{"formula": "O3-NaCoO2", "sg": "R-3m", "xc": "PBE", "volume [Å³/atom]": 9.7}
{"formula": "ordered Ta0.5Nb0.5C", "sg": "P4/mmm", "xc": "RPBE", "elastic constant C13 [GPa]": 147.3, "elastic constant C33 [GPa]": 631.1, "elastic constant C44 [GPa]": 166.2, "Poisson's ratio (Hill average)": 0.237, "longitudinal speed of sound in a polycrystal [km/s]": 7.227, "transverse speed of sound in a polycrystal [km/s]": 4.240}
{"formula": "AlInMg3O6", "sg": "R3m", "xc": "SevenNet-l3i5 (machine-learned potential)", "elastic constant C44 [GPa]": 50.69, "Poisson's ratio (Hill average)": 0.320, "longitudinal speed of sound in a polycrystal [km/s]": 7.170, "transverse speed of sound in a polycrystal [km/s]": 3.688, "elastic Debye temperature [K]": 539.8}
{"formula": "ordered BiSeI0.5Cl0.5", "sg": "Pmn21", "xc": "PBE+D3(BJ)", "formation energy [eV/atom]": -0.64}
{"formula": "NbWAs2P2", "sg": "Cm", "case": "-1.5% uniaxial strain along [001]", "xc": "r2SCAN", "lattice constant a [Å]": 8.930, "lattice constant b [Å]": 3.347, "lattice constant c [Å]": 7.505, "density [g/cm³]": 8.180, "mean distance to the nearest neighbour [Å]": 2.525, "shortest distance from Nb to its first shell of neighbours [Å]": 2.610}
{"formula": "LaAu", "sg": "Cmcm", "case": "at 1 GPa", "xc": "WC", "density of states within about 0.2 eV of the Fermi level [states/eV per atom]": 0.711, "mean Fermi velocity [10⁵ m/s]": 4.484}
{"formula": "hcp Cd", "sg": "P63/mmc", "case": "at 8 GPa", "xc": "SCAN", "remark": "doubtful: the cell isn't fully relaxed", "density of states within about 0.2 eV of the Fermi level [states/eV per atom]": 0.179, "mean Fermi velocity [10⁵ m/s]": 15.37}
{"formula": "HfSSe", "sg": "P3m1", "case": "+2% uniaxial strain along [11-20]", "xc": "LDA", "lowest optical phonon at the zone centre (negative if imaginary) [cm⁻¹]": 108.3}
{"formula": "Ge2Ni3PdSi2", "sg": "Pm", "xc": "PBEsol", "formation energy [eV/atom]": -0.48}
{"formula": "ordered InTe0.5Se0.25S0.25", "sg": "P3m1", "xc": "HSE06@PBE", "calculated band gap [eV]": 0.47}
{"formula": "ordered Sn0.5Ge0.5Te2", "sg": "Cmmm", "xc": "PBE", "volume [Å³/atom]": 34.1}
{"formula": "AgF6InMn", "sg": "P321", "xc": "PBE+U", "formation energy [eV/atom]": -2.51}